First-principles data

In experiments on Th2N2S (P-3m1), the density is 9.04 g/cm³ (Ce2O2S type, X-ray density, X-ray diffraction). According to DFT (r2SCAN), Th$_2$N$_2$S in P$\bar{3}$m1 has a mass density of 8.96 g/cm3, an energy relative to competing phases of -290 meV atom⁻¹ and a cohesive energy (E$_{coh}$) of 7.16 eV atom⁻¹.
According to vdW-DF-cx, SbTe$_2$ in P$\bar{3}$m1 has a mass density of 6.72 g/cm3, an energy relative to competing phases of 53 meV atom⁻¹ and a total DOS at the Fermi energy of 0.65 per eV per atom.
At the DFT (r2SCAN) level, Hf11Ga10 in I4/mmm shows a mass density of 11.36 g/cm3, an energy relative to competing phases of 22 meV atom⁻¹, a cohesive energy (E$_{coh}$) of 5.25 eV atom⁻¹ and a total DOS at the Fermi energy of 0.46 per eV per atom.
At the DFT (r2SCAN) level, Ca$_3$Re$_4$Ge$_4$ in I$\bar{4}$3m shows a mass density of 8.29 g/cm3, an energy relative to competing phases of 299 meV atom⁻¹, a cohesive energy (E$_{coh}$) of 4.85 eV atom⁻¹ and a total DOS at the Fermi energy of 0.42 per eV per atom.
According to revTPSS, CaCuGa$_4$ in Cmcm has a mass density of 6.07 g/cm3 and a total DOS at the Fermi energy of 0.26 per eV per atom.
At the r2SCAN+rVV10 level, Ba$_2$CuO$_3$ in Immm shows a mass density of 6.36 g/cm3, an energy relative to competing phases of -35 meV atom⁻¹ and a cohesive energy (E$_{coh}$) of 5.09 eV atom⁻¹.
At the r2SCAN+rVV10 level, hafnium tritelluride in P2$_1$/m shows a mass density of 8.00 g/cm3, an energy relative to competing phases of 13 meV atom⁻¹, a cohesive energy (E$_{coh}$) of 4.28 eV atom⁻¹ and a total DOS at the Fermi energy of 0.30 per eV per atom.
According to DFT (r2SCAN), Fe$_5$Pd in P4/mmm has a mass density of 8.58 g/cm3, an energy relative to competing phases of 0 meV atom⁻¹, a cohesive energy (E$_{coh}$) of 4.61 eV atom⁻¹ and a total DOS at the Fermi energy of 0.62 per eV per atom.
At the r2SCAN+U level, YTi$_2$O$_5$ in Pmn2$_1$ shows a mass density of 4.30 g/cm3 and an energy relative to competing phases of 71 meV atom⁻¹.
When Ba2PrSbO6 (Fm-3m) is measured, the density is 6.676 g/cm³. According to r2SCANh, Ba$_2$PrSbO$_6$ in R$\bar{3}$ has a mass density of 6.61 g/cm3 and an energy relative to competing phases of -81 meV atom⁻¹.
According to r2SCAN+U, NiVO$_3$ in P$\bar{1}$ has a mass density of 5.33 g/cm3 and an energy relative to competing phases of 12 meV atom⁻¹.
At the DFT (r2SCAN) level, Pd3Te2Se6 in R-3 shows a mass density of 6.75 g/cm3, an energy relative to competing phases of 64 meV atom⁻¹, a cohesive energy (E$_{coh}$) of 3.12 eV atom⁻¹ and a total DOS at the Fermi energy of 0.58 per eV per atom.
At the DFT (r2SCAN) level, LuPtAl in Pnma shows a mass density of 11.75 g/cm3, an energy relative to competing phases of -84 meV atom⁻¹, a cohesive energy (E$_{coh}$) of 5.79 eV atom⁻¹ and a total DOS at the Fermi energy of 0.39 per eV per atom.
According to DFT (r2SCAN), BaLaPb in I4/mmm has a mass density of 6.50 g/cm3, an energy relative to competing phases of 30 meV atom⁻¹, a cohesive energy (E$_{coh}$) of 3.61 eV atom⁻¹ and a total DOS at the Fermi energy of 0.48 per eV per atom.
At the DFT (r2SCAN) level, Tl$_3$Ca$_4$O$_9$ in C2/m shows a mass density of 6.82 g/cm3, an energy relative to competing phases of 52 meV atom⁻¹, a cohesive energy (E$_{coh}$) of 4.45 eV atom⁻¹ and a total DOS at the Fermi energy of 0.27 per eV per atom.
According to DFT (r2SCAN), olivine LiScGeO$_4$ has a mass density of 3.95 g/cm3, an energy relative to competing phases of 5 meV atom⁻¹ and a cohesive energy (E$_{coh}$) of 5.67 eV atom⁻¹.